Simulation summary

r2SCAN+rVV10 with HSE06 band edges gives Fm-3m Rh2P(110) on Fdd2 Sr3As4(010) (remark: this method failed a lab check: a barrier's change between two metals on one substrate) an n-SBH of 0.69 eV and a p-SBH of 0.44 eV.
r2SCAN with HSE06 band edges predicts that AlGaN2(0001) with a Mg2Y overlayer (remark: this method failed its lab check) has an n-SBH of 1.36 eV and a p-SBH of 2.82 eV.
r2SCAN with HSE06 band edges gives InP(110) with a HfNi2Si2 overlayer (remark: this method failed its lab check) an n-SBH of 0.19 eV and a p-SBH of 1.15 eV.
r2SCAN+rVV10 with HSE06 band edges predicts that Zn(0001)/Rb2HgO2(001) (remark: this method failed a lab check: a barrier's change between two metals on one substrate) has an n-SBH of 2.62 eV and a p-SBH of 0.78 eV.
r2SCAN+rVV10 with HSE06 band edges predicts that Pm-3n Nb3Sn(110) on Ima2 Ca2Ga2O5(010) (remark: this method failed a lab check: a barrier's change between two metals on one substrate) has an n-SBH of 1.10 eV and a p-SBH of 2.91 eV.
r2SCAN with HSE06 band edges gives c-BN(001) with a ScSn2 overlayer (remark: this method failed its lab check) an n-SBH of 2.52 eV and a p-SBH of 3.26 eV.
r2SCAN with HSE06 band edges gives GaN(000-1) with a NiP3 overlayer (remark: this method failed its lab check) an n-SBH of 0.72 eV and a p-SBH of 2.43 eV.
r2SCAN+rVV10 with HSE06 band edges gives Mo3Te4(10-11)/ZnPtF6(01-12) (remark: this method failed a lab check: a barrier's change between two metals on one substrate) an n-SBH of 0.71 eV and a p-SBH of 3.56 eV.
r2SCAN+rVV10 with HSE06 band edges gives I4/mcm Ta2Ni(110) on P-62m CaAgP(10-10) (remark: this method failed a lab check: a barrier's change between two metals on one substrate) an n-SBH of -0.20 eV and a p-SBH of 0.34 eV.
r2SCAN+rVV10 with HSE06 band edges predicts that Re(10-10)/triclinic HfZrO4(110) [baddeleyite (110)] (remark: this method failed a lab check: a barrier's change between two metals on one substrate) has an n-SBH of 1.83 eV and a p-SBH of 3.54 eV.
r2SCAN with HSE06 band edges predicts that GaAs(100) with a Sc5Sn3 overlayer (remark: this method failed its lab check) has an n-SBH of 0.41 eV and a p-SBH of 0.81 eV.
r2SCAN+rVV10 with HSE06 band edges predicts that Ni(001)/ZrO2-terminated BaZrO3(001) (cubic perovskite structure) has an n-SBH of 1.75 eV.
r2SCAN with HSE06 band edges predicts that 3C-SiC(100) with an YC2 overlayer (remark: this method failed its lab check) has an n-SBH of 0.55 eV and a p-SBH of 1.67 eV.
r2SCAN+rVV10 with HSE06 band edges gives Im-3m Nb(100) on Fm-3m Cs2ZrCl6(100) (remark: this method failed a lab check: a barrier's change between two metals on one substrate) an n-SBH of 0.50 eV and a p-SBH of 4.42 eV.
DFT-HSE06 predicts that O in an interstitial site at the interface between WSi2(110) and the Si(111) substrate (1.95×10¹⁴/cm²) (remark: another sort of site lies lower; an idealized interface; the same calculation in r2SCAN failed its lab check) has a Schottky barrier height for electrons, φBn of 0.18 eV and a valence-band Schottky barrier of 0.98 eV.
r2SCAN+rVV10 with HSE06 band edges gives I4/mmm MoSi2(101) on R-3c Ba3W2O9(11-20) (remark: this method failed a lab check: a barrier's change between two metals on one substrate) an n-SBH of 1.54 eV and a p-SBH of 3.38 eV.